Computed values

1. palladous chloride (PdCl2), neutral Pd-site vacancy (VPd) in a sheet, 36-atom supercell: PBEsol net spin moment of the cell 2 μB, largest spin moment on one atom 0.394 μB